{"formula": "AlScY₂O₆", "sg": "R3̄", "xc": "PBEsol", "electron effective mass [electron masses]": 0.83}
{"formula": "Ti₂CaSrO₆", "sg": "P4/mmm", "xc": "LDA+U", "electron effective mass [electron masses]": 0.61}
{"formula": "Zn4Se2STe", "sg": "Pm", "xc": "PBE", "electron effective mass [electron masses]": 0.12}
{"formula": "Hf₂BiKO₆", "sg": "Amm2", "case": "under biaxial strain of +0.8% in the (001) plane", "xc": "PBE", "remark": "doubtful", "electron effective mass [electron masses]": 1.14}
{"formula": "TiSiC₂", "sg": "P3m1", "xc": "PBEsol", "remark": "doubtful", "electron effective mass [electron masses]": 0.77}
{"formula": "In₆Se₅S", "case": "ultrathin sheet", "xc": "r2SCAN", "electron effective mass [electron masses]": 0.21}
{"formula": "Li₆O₂ClBr", "sg": "P4/mmm", "case": "under biaxial strain of +2% in the (001) plane", "xc": "PBEsol", "electron effective mass [electron masses]": 0.43}
{"formula": "YSc6InN8", "sg": "Cmmm", "xc": "r2SCAN", "electron effective mass [electron masses]": 0.31}
{"formula": "Pb2TiSnO6", "sg": "Amm2", "case": "+6.75% shear strain between [001] and [010]", "xc": "PBE", "electron effective mass [electron masses]": 0.44}
{"formula": "ZrHf₂S₆", "sg": "C2/m", "xc": "GLLB-SC", "remark": "doubtful", "electron effective mass [electron masses]": 0.65}
{"formula": "SnBr₄", "sg": "P2₁/c", "xc": "r²SCAN+D3(BJ)", "electron effective mass [electron masses]": 0.73}
{"formula": "ScIn₅N₆", "sg": "P31m", "case": "lattice fixed to that of In₅AlN₆", "xc": "LDA", "electron effective mass [electron masses]": 0.14}
{"formula": "TiO₂", "sg": "P4₂/nmc", "xc": "LDA", "electron effective mass [electron masses]": 0.63, "expt.": "TiO2 (anatase, I41/amd): electron mass = 1 m_e (smallest effective mass, slightly oxygen-deficient)"}
{"formula": "Zn₄MgSe₅", "sg": "R3m", "xc": "PBE+D3", "electron effective mass [electron masses]": 0.11}
{"formula": "PbCd₅S₅Se", "sg": "P3m1", "case": "at 0.5 GPa", "xc": "r2SCAN", "electron effective mass [electron masses]": 0.26}
{"formula": "LaLuAl2O6", "sg": "I-42m", "xc": "r2SCAN", "electron effective mass [electron masses]": 0.69}